Within r²SCAN, the V_Se^{×} defect (site 1 of 2) in Pb7Se4Te3 in Immm, No. 71 (28-atom supercell) is found to have an average outward relaxation of the first-neighbor shell around the defect of -0.057 Å and a largest atomic shift in the host crystal of 0.116 Å.
The Si_Nb^{×} defect in Nb2RuSi2 in C2/m, No. 12 (30-atom supercell) was studied in r²SCAN, where its average outward relaxation of the first-neighbor shell around the defect equals -0.007 Å and its largest atomic shift in the host crystal equals 0.173 Å.
The V_Ni^{×} defect in TiCo2NiSi2 in P2_1/m, No. 11 (24-atom supercell) was studied in r²SCAN, where its average outward relaxation of the first-neighbor shell around the defect equals -0.088 Å and its largest atomic shift in the host crystal equals 0.154 Å.
The As_Pd^{×} defect in Sr3Pd2As3 in P2_1/m, No. 11 (32-atom supercell) was studied in r²SCAN, where its average outward relaxation of the first-neighbor shell around the defect equals 0.181 Å and its largest atomic shift in the host crystal equals 0.228 Å.
Within r²SCAN, the V_Zn^{×} defect (14-fold site) in MgCu2Zn10 in P-1, No. 2 (26-atom supercell) is found to have an average outward relaxation of the first-neighbor shell around the defect of -0.028 Å and a largest atomic shift in the host crystal of 0.260 Å.
Within r²SCAN, the V_P^{×} defect (site 4 of 4) in InAl2P3 in R3, No. 146 (48-atom supercell) is found to have an average outward relaxation of the first-neighbor shell around the defect of -0.136 Å and a largest atomic shift in the host crystal of 0.834 Å.
Within r²SCAN, a neutral Cd vacancy (site 8 of 8) in Cd4SeTe3 in Pm (32-atom cell) is found to have an average outward relaxation of the first-neighbor shell around the defect of -0.247 Å and a largest atomic shift in the host crystal of 0.346 Å.
The V_O^{×} defect (site 1 of 4) in MgZn3Si2O8 in C2, No. 5 (28-atom supercell) was studied in r²SCAN (remark: doubtful: the result may have an error that comes from the set-up or the analysis), where its average outward relaxation of the first-neighbor shell around the defect equals -0.152 Å.